First-principles data

Compound; Space group; System; Method; Remark; Result
PdNi3Ge2; P4mm; -; DFT (PBEsol); -; formation energy -0.39 eV per atom
MoWRhCo; Pmmm; 2 + 2 superlattice; BEEF-vdW; -; computed band gap 0.00 eV
monoclinic NiPtGe4; No. 10; 1 + 1 superlattice; HISS; -; density of states within about 0.4 eV of the Fermi level 0.259 states/eV per atom
B1 CdO; -; -; DFT-LDA; -; density of states within about 0.4 eV of the Fermi level 0.265 states/eV per atom
tetragonal ordered MnRhCoAl0.5Ga0.5; No. 115; 2 + 2 superlattice; SevenNet-l3i5 (machine-learned potential); -; formation energy -0.45 eV per atom
monoclinic ordered GaP0.5Sb0.25As0.25; No. 6; 2 + 2 superlattice; PET-OMAD-S (machine-learned potential); -; volume 22.6 Å³ per atom
monoclinic ordered Ba0.5Sr0.5O2; No. 12; 1 + 1 superlattice; hybrid DFT (HSE06); doubtful: two programs disagree under PBEsol; volume 15.3 Å³ per atom
orthorhombic Hf2CdC; No. 63; -; DFT (r2SCAN); -; "density 11.76 g/cm³; mean distance to the nearest neighbour 2.378 Å; lattice constant a 3.263 Å; lattice constant b 18.14 Å; lattice constant c 4.596 Å; mean distance from Hf to its 2 nearest neighbours 2.249 Å"
rhombohedral ordered Na0.5Li0.5TaO3; No. 146; 2 + 2 superlattice; SCAN; -; mean electron effective mass 0.94 electron masses
BaNiPdGa; P21/m; 2 + 2 superlattice; SevenNet-0 (machine-learned potential); -; "shear modulus (Hill average) 20.16 GPa; Young's modulus (Hill average) 53.63 GPa; Poisson's ratio (Hill average) 0.330; longitudinal speed of sound in a polycrystal 3.445 km/s; transverse speed of sound in a polycrystal 1.735 km/s; elastic Debye temperature 203.5 K"
orthorhombic LaRhIn2; No. 63; -; DFT (PBEsol); -; computed band gap 0.00 eV
tetragonal TaPdPtNi; No. 129; 1 + 1 superlattice; DFT (PBEsol); -; formation energy -0.56 eV per atom
PbAt2; -; freestanding sheet, two layers, turned 180°, At over At; rev-vdW-DF2; -; electron affinity 4.06 eV
tetragonal Ta2WAl; No. 123; -; PET-MAD-S 1.6 (machine-learned potential); -; formation energy -0.13 eV per atom
tetragonal InCrFBr2; No. 123; -; vdW-DF2; -; net magnetic moment 0.80 μB per atom
Ti2MoCo; P4/mmm; -; MACE-MPA-0 (machine-learned potential); -; "elastic constant C44 34.14 GPa; highest zone-centre vibration of the computed cell 279.0 cm⁻¹; Poisson's ratio (Hill average) 0.383; longitudinal speed of sound in a polycrystal 5.465 km/s; transverse speed of sound in a polycrystal 2.383 km/s; elastic Debye temperature 328.8 K"